zirconium niobium nitride (ZrNb<sub>3</sub>N<sub>4</sub>) (P-6m2) by DFT (r2SCAN) -> volume 11.2 Å³ per atom
Cs4B6Bi5Sb6 (R3) by hybrid DFT (HSE06) -> volume 36.3 Å³ per atom
SnTi<sub>5</sub>Hf<sub>5</sub>CoYCa<sub>3</sub>O<sub>28</sub> (P1) by r2SCAN+rVV10 -> volume 11.5 Å³ per atom
MoSi<sub>2</sub>N<sub>4</sub> (R3m) by DFT (r2SCAN) -> volume 10.6 Å³ per atom